First-principles data

Crystal, Space group, Case, Functional, Remark, Result
neodymium oxysulfide, P-3m1, -, DFT (PBEsol), -, largest on-site spin moment 2.866 Bohr magnetons
TaPO5, P4/nmm, "neutral Ta vacancy defect (Vac_Ta), calculated in a cell of 28 atoms", hybrid DFT (HSE06), "doubtful: differences from other cells or methods may come from unequal k-meshes, smearings or other settings", largest on-site spin moment 1.545 Bohr magnetons
Rb2MnSe2, Ibam, -, BEEF-vdW, not the ground state, largest on-site spin moment 4.269 Bohr magnetons
CsNaPH, P3m1, "Mg dopant on a Na site (Mg_Na), 1 of 9 replaced", DD-r2SCANH, doubtful: the result may have an error that comes from the set-up or the analysis, largest on-site spin moment 0.051 Bohr magnetons
Fr4TeO5, I4, "V substituting for Te, 1 in 4", DFT (r2SCAN), doubtful: the cell's symmetry or starting geometry may have kept it from a lower structure, largest on-site spin moment 0.264 Bohr magnetons
aluminum vanadate, Pnc2, "Br dopant on an O site (Br_O) (next to 2 Al and 1 V), 1 of 16 replaced", DFT (PBEsol), "doubtful: differences from other cells or methods may come from unequal k-meshes, smearings or other settings", largest on-site spin moment 0.385 Bohr magnetons
BaIrPtO6, P312, -, SCAN, -, largest on-site spin moment 1.289 Bohr magnetons
CsGdTe4, P4/nbm, -, PBEsol+SOC, doubtful, largest on-site spin moment 6.711 Bohr magnetons; maximum absolute local orbital moment 0.123 Bohr magnetons
HMnCl3, P-1, "sheet, 1 layer", hybrid DFT (HSE06), not the ground state, largest on-site spin moment 4.590 Bohr magnetons
ZrV2SnSe8, C2, "isolated sheet, thickness of 2 layers", HSE06+D3(BJ), -, largest on-site spin moment 1.298 Bohr magnetons
Ta2VO6, P-31m, -, DFT (PBEsol), -, largest on-site spin moment 1.903 Bohr magnetons
chromium(II) bromide(001) slab, P42/mnm, d_slab = 3.7 Å, hybrid DFT (HSE06), -, largest on-site spin moment 3.723 Bohr magnetons
CuMnTe2, P-4m2, -, hybrid DFT (HSE06), -, largest on-site spin moment 4.467 Bohr magnetons
Sc2GeO5, C2/c, "neutral Sc vacancy defect (Vac_Sc) (site 3 of 3), calculated in a cell of 48 atoms", DFT (PBEsol), -, largest on-site spin moment 0.492 Bohr magnetons
CaMnF6(010) slab, C2/m, d_slab = 11.4 Å, DFT (r2SCAN), doubtful: the result may have an error that comes from the set-up or the analysis, largest on-site spin moment 2.546 Bohr magnetons
BaCrS2, P4/nmm, -, mBEEF, -, largest on-site spin moment 3.593 Bohr magnetons